Simulation summary

Crystal; Symmetry; Functional; Remark; Energy relative to the composition-weighted average of ZrTe2 and ZrSe2 in their P-3m1 forms [meV per atom]
Zr4TeSe7; P3m1; LDA; doubtful: it includes the strain energy of another functional's geometry; 5.907
monoclinic Zr4Te3Se5; Cm; LDA; doubtful: it includes the strain energy of another functional's geometry; 11.59